{"compound": "Pd₂Si₂Sr", "space_group": "No. 139", "system": "r2SCAN-relaxed structure", "method": "PBEsol + Boltzmann transport with a constant mean free path", "remark": "not checked against measurements", "Δρ_⊥/ρ_0 (orbital, averaged over three axes, Bλ = 100 T·nm) [%]": 1.3, "Δρ_⊥/ρ_0 (orbital, averaged over three axes, Bλ = 1000 T·nm) [%]": 34, "three-axis-averaged longitudinal orbital magnetoresistance at Bλ = 100 T·nm [%]": 0.75, "three-axis-averaged longitudinal orbital magnetoresistance at Bλ = 1000 T·nm [%]": 17}